HSE06 gives a B–Li defect pair (B<sub>Mg</sub>–Li<sub>Mg</sub>) in B1 magnesia (charge -1, spin 1/2, about Cs symmetry, nucleus: Li with 6 O at 2.06 to 2.18 Å and 1 B at 2.50 Å, part of the defect, 2.5 Å from the atom with the most spin) a principal ⁷Li hyperfine value (smallest in size) of 1.98 MHz, a principal ⁷Li hyperfine value (middle in size) of 2.49 MHz and a principal ⁷Li hyperfine value (largest in size) of 4.83 MHz. HSE06 gives an Au–Li defect pair (Au<sub>Si</sub>–Li<sub>i</sub>) in diamond cubic elemental silicon in Fd-3m (charge 0, spin 1, about C3v symmetry, nucleus: Li with 9 Si at 2.47 to 2.76 Å and 1 Au at 2.48 Å, part of the defect, 2.48 Å from the atom with the most spin) (remark: the ground state is unsure) a principal ⁷Li hyperfine value (smallest in size) of -1.40 MHz, a principal ⁷Li hyperfine value (middle in size) of -1.84 MHz and a principal ⁷Li hyperfine value (largest in size) of -1.84 MHz. HSE06 predicts that a Li–vacancy defect pair (Li<sub>Ga</sub>–v<sub>O</sub>) in β-gallia (charge -1, spin 1/2, on the O site with 3 Ga at a mean 1.91 Å and the Ga site with 6 O at a mean 2.00 Å, about C1 symmetry, nucleus: Li with 5 O at 1.93 to 2.25 Å, part of the defect, 3.45 Å from the atom with the most spin) (remark: this charge is never the stable one) has a principal ⁷Li hyperfine value (smallest in size) of -0.60 MHz, a principal ⁷Li hyperfine value (middle in size) of -0.69 MHz and a principal ⁷Li hyperfine value (largest in size) of 2.67 MHz. HSE06 gives a Li–F defect pair (Li<sub>Zn</sub>–F<sub>i</sub>) in indium gallium zinc oxide in P2/m (Ga and Zn ordered in rows, charge -1, spin 1/2, about C1 symmetry, nucleus: Li with 1 F at 1.80 Å and 3 O at 1.96 to 2.00 Å, part of the defect, 2.68 Å from the atom with the most spin) a principal ⁷Li hyperfine value (smallest in size) of 1.66 MHz, a principal ⁷Li hyperfine value (middle in size) of -1.76 MHz and a principal ⁷Li hyperfine value (largest in size) of -2.30 MHz.